Computed values

DFT (LDA) gives MoW$_2$Si$_6$(100) (C2/m) (slab thickness = 17.6 Å) a density of states within about 0.2 eV of the Fermi level of 0.234 states/eV per atom.

DFT-PBEsol gives Ti substituting for Y in rock-salt YSb (Fm-3m) (1 in 16) a density of states within about 0.4 eV of the Fermi level of 0.247 states/eV per atom.

DFT-PBE predicts that Al$_3$PtIr (P3m1) has an energy of formation of -0.90 eV/atom.

DFT-PBEsol gives a neutral germanium monovacancy (site 2 of 2) in Ge$_3$As$_4$ (P31c) (28-atom supercell, Ge-rich conditions) a defect formation energy of 0.69 eV.

DFT-PBEsol predicts that zinc-blende ZnTe(110) (slab thickness = 10.9 Å) has an electron affinity of 3.62 eV. Experimentally, ZnTe (cubic, F-43m) has an electron affinity of 3.5 eV.

DFT-PBE gives AuMg$_3$(0001) (P-3c1) (slab thickness = 8.6 Å) a density of states within about 0.2 eV of the Fermi level of 0.287 states/eV per atom.

DFT-PBE gives the (001) surface of C54 TiGe2 (Fddd) (6.6 Å film) a mean distance to the nearest neighbour of 2.652 Å, a distance between the film's outermost nuclei of 4.594 Å and a shortest distance between two atoms of 2.583 Å.

PET-MAD-S 1.6 (machine-learned potential) gives ordered Hf$_{0.25}$Ti$_{0.75}$O$_2$ (P-4m2) a volume of 10.2 Å³/atom.

DFT-PBEsol gives zinc-blende InP(110) (slab thickness = 4.2 Å) a surface energy of 0.58 J/m2. Measurements on the (110) surface of InP (F-43m) find a surface energy of 0.86 J/m² (single crystal, (110) face, indentation bend fracture).

SevenNet-l3i5 (machine-learned potential) gives ordered AlP$_{0.5}$Sb$_{0.5}$ (R3m) a volume of 25.2 Å³/atom.

PET-OMat-S (machine-learned potential) gives PbGe(110) (F-43m) (slab thickness = 6.8 Å) a surface energy of 0.44 J/m2.

DFT-PBE predicts that arsenic replacing sulfur (3-fold site) in a sheet of ordered Bi$_2$S$_{1.5}$Te$_{1.5}$ (1/6 substitution) (remark: doubtful) has a net spin moment of the cell of 0.971 μB.

PET-OMAD-S (machine-learned potential) gives the (11-20) surface of MgZnSe2 (P3m1) (4.1 Å film) a surface energy of 0.35 J/m2.

DFT-PBEsol gives Sn$_2$Ti$_3$Sb$_2$(001) (C2/m) (slab thickness = 16.1 Å) a surface energy of 1.04 J/m2.

GFN1-xTB (tight binding) predicts that SnSiGe2 (Cm) has a shear modulus (Hill average) of 28.91 GPa, a Young's modulus (Hill average) of 76.59 GPa, an energy of mixing from SiGe and SnGe in the P63mc structure of -46.49 meV/atom, a Poisson's ratio (Hill average) of 0.325, a Vickers hardness (empirical estimate) of 4.366 GPa and a longitudinal speed of sound in a polycrystal of 4.810 km/s.

DFT (LDA) predicts that AlLaO$_3$(100) (I4/mcm) (slab thickness = 8.1 Å) has an ionization energy of 6.55 eV.